First-principles data

crystal  symmetry  system  method  remark  result
3C-carborundum  F-43m  Al_Si–B_C pair, 3C polytype, charge -1, spin 1/2, about C3v symmetry, nucleus: C with 4 Si at 1.88 to 1.89 Å, 6.31 Å from the atom with the most spin, mean of 3 alike  DD-PBE0 on HSE06 geometries  -  A_iso(¹³C) 2.84 MHz; dipolar ¹³C hyperfine coupling constant T (A∥ = a_iso + 2T) 0.90 MHz; spin density integrated over the atom's Voronoi cell 0.008 electrons
C  Fd-3m  Ge on C's site next to Mg on C's site, charge +1, spin 1/2, about Cs symmetry, nucleus: C with 3 C at 1.47 to 1.60 Å and 1 Mg at 1.86 Å, with the most spin  r2SCAN on HSE06 geometries  in a test radical the isotropic part was over 25% off the all-electron value  A_iso(¹³C) 70.3 MHz; dipolar ¹³C hyperfine coupling constant T (A∥ = a_iso + 2T) 37.0 MHz